LaAgOTe [No. 156] was studied in HSE06+D3(BJ), where its calculated smallest valence-to-conduction band gap at the same k-point equals 0.378 eV.
CaMgCo2Al8 [No. 65] was studied in DFT (PBE), where its D(E) averaged from about 0.4 eV below to about 0.4 eV above EF equals 0.294 states/eV per atom.
Within MACE-MPA-0 (machine-learned potential), ordered TiPtGe0.5Si0.5 [No. 31] (-0.5% [010] uniaxial strain) is found to have a strain-induced change in total energy of 0.189 meV/atom and a uniaxial stress σ (positive in tension) of -0.781 GPa.
Pb3S2Se [No. 164] was studied in HSE06 hybrid DFT, where its calculated smallest valence-to-conduction band gap at the same k-point equals 0.725 eV.
L12 FePd3 [No. 221] was studied in r2SCAN meta-GGA, where its D(E) averaged from about 0.2 eV below to about 0.2 eV above EF equals 0.603 states/eV per atom, its mean magnitude of the group velocity on the Fermi surface equals 3.954 10⁵ m/s, its spin polarization P close to the Fermi level equals -47.80 % and its largest atomic spin magnetic moment equals 3.479 μ_B. Experiment gives it an ordered moment of 2.73 μB (Cu3Au type, for Fe, 300 K, neutron diffraction and magnetization).
TiVW2N2 [No. 20] was studied in DFT (PBE), where its D(E) averaged from about 0.4 eV below to about 0.4 eV above EF equals 0.467 states/eV per atom and its E − E(Imm2 ordering) equals -2.851 meV/atom.
ordered In0.5GaAl0.5O3 [No. 8] was studied in LAK, where its calculated smallest valence-to-conduction band gap at the same k-point equals 3.083 eV.
Within r2SCAN meta-GGA, Pb2ZrTaO6 [No. 123] (P = 12 GPa) is found to have a volume of 13.1 Å^3/atom.
Within DFT (PBE), antiperovskite Sc3BPb is found to have a vL (polycrystal) of 5.407 km s⁻¹, a transverse elastic wave velocity in the polycrystal of 3.396 km s⁻¹ and a Debye temperature (elastic) of 405.9 K.
Within DFT (PBEsol), GeSi3C3Sn [No. 156] (+0.75% (10-10) biaxial strain) is found to have a D(E) averaged from about 0.2 eV below to about 0.2 eV above EF of 0.154 states/eV per atom, a strain-induced change in total energy of 1.422 meV/atom and a mean in-plane stress (negative in compression) of 2.287 GPa.
InNa3Se2 [No. 47] (P = 2 GPa) was studied in r2SCAN meta-GGA, where its lattice parameter along the a axis equals 3.988 Å, its lattice parameter c equals 8.163 Å and its maximum first-shell bond length around selenium equals 2.894 Å.
Bi2O2S [I4/mmm] was studied in DFT (PBEsol), where its mass per unit volume equals 9.237 g/cm³, its average nearest-neighbor distance equals 2.477 Å, its lattice parameter along the a axis equals 3.816 Å, its lattice parameter c equals 11.90 Å and its average nearest-neighbor distance at the 20-coordinate S site equals 3.451 Å.
Sn3GeO8 [Pmmm] was studied in DFT (PBE), where its lattice parameter along the a axis equals 3.169 Å, its unit-cell edge length b equals 6.689 Å, its lattice parameter c equals 6.756 Å, its mass per unit volume equals 6.456 g/cm³, its average nearest-neighbor distance equals 2.023 Å and its minimum first-shell distance around Sn equals 2.046 Å.
B2NSb [No. 44] was studied in rev-vdW-DF2, where its enthalpy of formation equals 0.59 eV per atom.
Within HSE06@PBE, 2H-tin disulfide is found to have a calculated smallest valence-to-conduction band gap at the same k-point of 2.561 eV. In experiments on SnS2 (P-3m1), the smallest direct gap is 2.88 eV (CdI2 type (C6), direct transition, optical absorption).
Within DFT (PBE), Mn3Ni20As6 [No. 225] is found to have a largest atomic spin magnetic moment of 3.940 μ_B.